- antiparallel bilayer of PtS2 on GaS sliding from AbbA BaC to AbbA CbA stacking, stacking written from the bottom layer up, anion sites capitalized, lattice mismatch fully accommodated by strain: optB86b-vdW (remark: not checked against measurements) cell parameter a 3.567 Å, change in the electrostatic potential discontinuity, top-side minus bottom-side vacuum -103.2 mV, reversible 2D polarisation P_⊥ (half the absolute change in perpendicular dipole moment per unit area) 0.457 pC/m
- a parallel bilayer of MoSe2 sliding from AbA BcB to AbA CaC stacking, at +4% biaxial strain, sites lettered from the bottom, anions in capitals: r2SCAN+rVV10 (remark: not checked against measurements) a (fixed at the monolayer value for the given strain) 3.434 Å, change in the electrostatic potential discontinuity, top-side minus bottom-side vacuum 125.6 mV, reversible 2D polarisation P_⊥ (half the absolute change in perpendicular dipole moment per unit area) 0.556 pC/m, binding energy between the layers 20.56 meV/Å^2, sliding barrier ΔE 18.08 meV per unit cell, E_barrier/A for interlayer sliding 1.770 meV/Å^2
- 5-layer WSe2 film in the AbA/BcB/CaC/AbA/BcB configuration, stacking written from the bottom layer up, anion sites capitalized: LDA (remark: not checked against measurements) lattice const. (fixed to the 1L value) 3.252 Å, potential step ΔV (upper minus lower vacuum) -264.6 mV, out-of-plane polarization P_2D (positive upward) -2.343 pC/m
- MoSe2–WSe2–MoSe2 trilayer slab with atomic planes in the sequence AbA BcB CbC from bottom to top, stacking written from the bottom layer up, anion sites capitalized, lattice mismatch fully accommodated by strain: optB86b-vdW (remark: not checked against measurements) cell parameter a 3.293 Å, layer-layer binding energy per vdW interface 25.01 meV/Å^2, potential step ΔV (upper minus lower vacuum) -50.6 mV, out-of-plane polarization P_2D (positive upward) -0.448 pC/m
- bilayer α-In2Se3 (tetrahedral sides facing each other) sliding from AcBbA BcCaB to AcBbA CaAbC stacking, +4% equibiaxial strain, bottom-up stacking notation, uppercase anions: optB86b-vdW (remark: not checked against measurements) a (fixed at the monolayer value for the given strain) 4.209 Å, change in the electrostatic potential discontinuity, top-side minus bottom-side vacuum -38.8 mV, reversible 2D polarisation P_⊥ (half the absolute change in perpendicular dipole moment per unit area) 0.172 pC/m, 2D stiffness coefficient C11 of a single layer 49.6 N/m, 2D stiffness coefficient C12 of a single layer 18.8 N/m
- 5-layer stack of MoS2 in AbA BcB CaC AcA CbC stacking, stacking written from the bottom layer up, anion sites capitalized: LDA (remark: not checked against measurements) lattice const. (fixed to the 1L value) 3.120 Å, potential step ΔV (upper minus lower vacuum) -250.4 mV, out-of-plane polarization P_2D (positive upward) -2.217 pC/m
- single layer of Ga2S3 adopting an α-In2Se3-type lattice, under +4% biaxial strain, relaxed from a polar initial structure, fourfold-coordinated metal at the bottom and sixfold-coordinated metal on top: PBEsol (remark: not checked against measurements) cell parameter a 3.730 Å, thickness between the outermost atomic planes 5.77 Å, height of the middle anion above the metals' mean 0.354 Å, out-of-plane polarization P_2D (positive upward) -12.07 pC/m, electrostatic potential offset of the upper vacuum from the lower vacuum -1.363 V, mean in-plane 2D stress (positive if tensile) 4.96 N/m
- 5-layer stack of WS2 in AbA BcB CbC BcB AbA stacking, stacking written from the bottom layer up, anion sites capitalized: optB86b-vdW (remark: not checked against measurements) lattice const. (fixed to the 1L value) 3.168 Å, layer-layer binding energy per vdW interface 25.26 meV/Å^2, potential step ΔV (upper minus lower vacuum) 0.0 mV, out-of-plane polarization P_2D (positive upward) 0.000 pC/m
- bilayer of GaSe-type In2SSe (S-In-In-Se from the bottom) on InSe sliding from AbbA BccB to AbbA CaaC stacking, stacking written from the bottom layer up, anion sites capitalized, lattice mismatch fully accommodated by strain: rev-vdW-DF2 (remark: not checked against measurements) cell parameter a 3.995 Å, change in the electrostatic potential discontinuity, top-side minus bottom-side vacuum -24.2 mV, reversible 2D polarisation P_⊥ (half the absolute change in perpendicular dipole moment per unit area) 0.107 pC/m
- AP-stacked bilayer SnS2 along the sliding path from AbC AcB to AbC BaC, +4% equibiaxial strain, bottom-up stacking notation, uppercase anions: r2SCAN+rVV10 (remark: not checked against measurements) a (fixed at the monolayer value for the given strain) 3.801 Å, change in the electrostatic potential discontinuity, top-side minus bottom-side vacuum -34.3 mV, reversible 2D polarisation P_⊥ (half the absolute change in perpendicular dipole moment per unit area) 0.152 pC/m, binding energy between the layers 15.19 meV/Å^2, sliding barrier ΔE 21.65 meV per unit cell, E_barrier/A for interlayer sliding 1.730 meV/Å^2
- bilayer of MoSSe (Se-Mo-S from the bottom) on MoSSe (S-Mo-Se from the bottom) sliding from AbA BcB to AbA CaC stacking, stacking written from the bottom layer up, anion sites capitalized: LDA (remark: not checked against measurements) lattice const. (fixed to the 1L value) 3.182 Å, change in the electrostatic potential discontinuity, top-side minus bottom-side vacuum 100.9 mV, reversible 2D polarisation P_⊥ (half the absolute change in perpendicular dipole moment per unit area) 0.447 pC/m, sliding barrier ΔE 17.49 meV per unit cell, E_barrier/A for interlayer sliding 1.996 meV/Å^2, maximum lateral force per unit area during interlayer sliding 555 MPa
- antiparallel bilayer of ZrS2 on H-MoTe2 sliding from AbA BaC to AbA CbA stacking, stacking written from the bottom layer up, anion sites capitalized, lattice mismatch fully accommodated by strain: optB86b-vdW (remark: not checked against measurements) cell parameter a 3.581 Å
- antiparallel SnSe2/HfSe2 heterobilayer (SnSe2 on top) sliding from AbC AcB to AbC BaC stacking, stacking written from the bottom layer up, anion sites capitalized, lattice mismatch fully accommodated by strain: LDA (remark: not checked against measurements) cell parameter a 3.721 Å, change in the electrostatic potential discontinuity, top-side minus bottom-side vacuum -143.0 mV, reversible 2D polarisation P_⊥ (half the absolute change in perpendicular dipole moment per unit area) 0.633 pC/m, sliding barrier (out of AbC AcB stacking) 23.99 meV per unit cell, sliding barrier per area (out of AbC AcB stacking) 2.000 meV/Å², sliding barrier (out of AbC BaC stacking) 6.56 meV per unit cell
- 6-layer stack of InSe in AbbA BccB CaaC AbbA BccB CaaC stacking, stacking written from the bottom layer up, anion sites capitalized: optB86b-vdW (remark: not checked against measurements) lattice const. (fixed to the 1L value) 4.022 Å, layer-layer binding energy per vdW interface 18.84 meV/Å^2, potential step ΔV (upper minus lower vacuum) -31.3 mV, out-of-plane polarization P_2D (positive upward) -0.277 pC/m
- bilayer of H-MoSTe (S-Mo-Te from the bottom) on MoSe2 sliding from AbA BaB to AbA CbC stacking, stacking written from the bottom layer up, anion sites capitalized, lattice mismatch fully accommodated by strain: optB86b-vdW (remark: not checked against measurements) cell parameter a 3.314 Å, change in the electrostatic potential discontinuity, top-side minus bottom-side vacuum -48.9 mV, reversible 2D polarisation P_⊥ (half the absolute change in perpendicular dipole moment per unit area) 0.217 pC/m
- parallel bilayer InSe (lower)/CdBr2 (upper) under interlayer sliding (initial stacking AbbA BcA, final stacking AbbA CaB), stacking written from the bottom layer up, anion sites capitalized, lattice mismatch fully accommodated by strain: rev-vdW-DF2 (remark: not checked against measurements) cell parameter a 4.014 Å, change in the electrostatic potential discontinuity, top-side minus bottom-side vacuum 15.9 mV, reversible 2D polarisation P_⊥ (half the absolute change in perpendicular dipole moment per unit area) 0.071 pC/m
- a parallel bilayer of ZrSe2 on GaSe sliding from AbbA BcA to AbbA CaB stacking, sites lettered from the bottom, anions in capitals, strained to a common lattice: rev-vdW-DF2 (remark: not checked against measurements) cell parameter a 3.776 Å, change in the electrostatic potential discontinuity, top-side minus bottom-side vacuum 116.6 mV, reversible 2D polarisation P_⊥ (half the absolute change in perpendicular dipole moment per unit area) 0.516 pC/m
- a bilayer of GaSe-type Ga2SSe (Se-Ga-Ga-S from the bottom) on H-MoTe2 sliding from AbA BaaB to AbA CbbC stacking, sites lettered from the bottom, anions in capitals, strained to a common lattice: LDA (remark: not checked against measurements) cell parameter a 3.539 Å, change in the electrostatic potential discontinuity, top-side minus bottom-side vacuum 17.2 mV, reversible 2D polarisation P_⊥ (half the absolute change in perpendicular dipole moment per unit area) 0.076 pC/m, sliding barrier (out of AbA BaaB stacking) 30.33 meV per unit cell, sliding barrier per area (out of AbA BaaB stacking) 2.796 meV/Å², sliding barrier (out of AbA CbbC stacking) 5.07 meV per unit cell
- antiparallel bilayer of boron phosphide on MoS2 sliding from AbA Ba to AbA Cb stacking, stacking written from the bottom layer up, anion sites capitalized, lattice mismatch fully accommodated by strain: LDA (remark: not checked against measurements) cell parameter a 3.152 Å, change in the electrostatic potential discontinuity, top-side minus bottom-side vacuum 148.5 mV, reversible 2D polarisation P_⊥ (half the absolute change in perpendicular dipole moment per unit area) 0.658 pC/m, sliding barrier (out of AbA Cb stacking) 31.22 meV per unit cell, sliding barrier per area (out of AbA Cb stacking) 3.629 meV/Å², sliding barrier (out of AbA Ba stacking) 0.37 meV per unit cell
- single layer of In2S3 adopting an α-In2Se3-type lattice, under -2% biaxial strain, relaxed from a polar initial structure, fourfold-coordinated metal at the bottom and sixfold-coordinated metal on top: r2SCAN (remark: not checked against measurements; another form is lower than the polar one) cell parameter a 3.811 Å, thickness between the outermost atomic planes 6.45 Å, height of the middle anion above the metals' mean 0.365 Å, out-of-plane polarization P_2D (positive upward) -14.67 pC/m, electrostatic potential offset of the upper vacuum from the lower vacuum -1.657 V, mean in-plane 2D stress (positive if tensile) -2.56 N/m
- bilayer BN (0° twist, sliding from Ab Bc to Ab Ca), out-of-plane pressure of 1 GPa, stacking labeled bottom to top, anions in uppercase: rev-vdW-DF2 (remark: not checked against measurements) lattice const. (fixed to the 1L value) 2.509 Å, change in the electrostatic potential discontinuity, top-side minus bottom-side vacuum -329.8 mV, reversible 2D polarisation P_⊥ (half the absolute change in perpendicular dipole moment per unit area) 1.460 pC/m, 2D stiffness coefficient C11 of a single layer 290.0 N/m, 2D stiffness coefficient C12 of a single layer 63.8 N/m
- an antiparallel bilayer of PtSe2 sliding from AbC AcB to AbC BaC stacking, under a vertical pressure of 2 GPa, sites lettered from the bottom, anions in capitals: optB86b-vdW (remark: not checked against measurements) lattice const. (fixed to the 1L value) 3.710 Å, change in the electrostatic potential discontinuity, top-side minus bottom-side vacuum -214.7 mV, reversible 2D polarisation P_⊥ (half the absolute change in perpendicular dipole moment per unit area) 0.950 pC/m, 2D stiffness coefficient C11 of a single layer 72.1 N/m, 2D stiffness coefficient C12 of a single layer 20.2 N/m
- bilayer of H-MoSTe (Te-Mo-S from the bottom) on WSe2 sliding from AbA BcB to AbA CaC stacking, stacking written from the bottom layer up, anion sites capitalized, lattice mismatch fully accommodated by strain: r2SCAN+rVV10 (remark: not checked against measurements) cell parameter a 3.325 Å, WSe2 layer biaxial strain 0.66 %, biaxial strain of the H-MoSTe (Te-Mo-S from the bottom) layer -0.74 %, magnitude of the electrostatic potential step across a lone H-MoSTe layer on this lattice 1.536 V, change in the electrostatic potential discontinuity, top-side minus bottom-side vacuum 67.3 mV, reversible 2D polarisation P_⊥ (half the absolute change in perpendicular dipole moment per unit area) 0.298 pC/m
- a parallel bilayer of HfS2 on H-MoTe2 sliding from AbA BcA to AbA CaB stacking, sites lettered from the bottom, anions in capitals, strained to a common lattice: optB86b-vdW (remark: not checked against measurements) cell parameter a 3.563 Å
- a 4-layer stack of MoSi2N4 in AbBcBbA BcCaCcB AbBcBbA BcCaCcB stacking, sites lettered from the bottom, anions in capitals: optB86b-vdW (remark: not checked against measurements) lattice const. (fixed to the 1L value) 2.903 Å, layer-layer binding energy per vdW interface 26.88 meV/Å^2, potential step ΔV (upper minus lower vacuum) 137.2 mV, out-of-plane polarization P_2D (positive upward) 1.215 pC/m
- a 3-layer stack of GaS in AbbA BccB AbbA stacking, sites lettered from the bottom, anions in capitals: LDA (remark: not checked against measurements) lattice const. (fixed to the 1L value) 3.532 Å, potential step ΔV (upper minus lower vacuum) 0.0 mV, out-of-plane polarization P_2D (positive upward) 0.000 pC/m
- a 3-layer stack of GaSe in AbbA BccB AbbA stacking, sites lettered from the bottom, anions in capitals: LDA (remark: not checked against measurements) lattice const. (fixed to the 1L value) 3.706 Å, potential step ΔV (upper minus lower vacuum) 0.0 mV, out-of-plane polarization P_2D (positive upward) 0.000 pC/m
- 5-layer stack of H-MoTe2 in AbA CaC AbA CaC AbA stacking, stacking written from the bottom layer up, anion sites capitalized: r2SCAN+rVV10 lattice const. (fixed to the 1L value) 3.536 Å
- AP-stacked bilayer HfSe2 along the sliding path from AbC AcB to AbC BaC, -2% equibiaxial strain, bottom-up stacking notation, uppercase anions: optB86b-vdW (remark: not checked against measurements) a (fixed at the monolayer value for the given strain) 3.654 Å, 2D stiffness coefficient C11 of a single layer 82.6 N/m, 2D stiffness coefficient C12 of a single layer 18.3 N/m
- antiparallel bilayer of H-WTe2 on H-MoTe2 sliding from AbA BaB to AbA CbC stacking, stacking written from the bottom layer up, anion sites capitalized, lattice mismatch fully accommodated by strain: r2SCAN+rVV10 (remark: not checked against measurements) cell parameter a 3.538 Å, biaxial strain of the H-MoTe2 layer 0.06 %, biaxial strain of the H-WTe2 layer -0.06 %, change in the electrostatic potential discontinuity, top-side minus bottom-side vacuum -2.2 mV, reversible 2D polarisation P_⊥ (half the absolute change in perpendicular dipole moment per unit area) 0.010 pC/m, E_b per unit area between layers stacked AbA BaB 22.33 meV/Å^2
- single layer of Ga2Se3 adopting an α-In2Se3-type lattice, under +4% biaxial strain, relaxed from a polar initial structure, fourfold-coordinated metal at the bottom and sixfold-coordinated metal on top: PBEsol (remark: not checked against measurements) cell parameter a 3.922 Å, thickness between the outermost atomic planes 6.15 Å, height of the middle anion above the metals' mean 0.400 Å, out-of-plane polarization P_2D (positive upward) -9.490 pC/m, electrostatic potential offset of the upper vacuum from the lower vacuum -1.072 V, mean in-plane 2D stress (positive if tensile) 4.16 N/m
- vertical heterostructure of bottom MoS2 (AbA), middle WS2 (CaC) and top WS2 (AbA) monolayers, stacking written from the bottom layer up, anion sites capitalized, lattice mismatch fully accommodated by strain: rev-vdW-DF2 (remark: not checked against measurements) cell parameter a 3.168 Å, layer-layer binding energy per vdW interface 22.47 meV/Å^2, potential step ΔV (upper minus lower vacuum) 37.5 mV, out-of-plane polarization P_2D (positive upward) 0.332 pC/m